Calculated properties

- MnFe3As2 (space group P4mm, no. 99): r²SCAN largest atomic moment 3.81 μB, magnetisation 0.00 T, size of the spin polarisation at Fermi level 0.0 %, lead of parallel spins over the best other order -50.6 meV per magnetic atom
- LaYMn2O6 (space group Pmc21): r2SCAN+U largest atomic moment 3.35 μB, magnetisation 0.78 T, lead of parallel spins over the best other order 1 meV per magnetic atom